Simulation summary

Q: What does AM05 give for NiFe<sub>2</sub> [I4/mmm]?
A: The mean atomic volume is 10.8 Å^3/atom.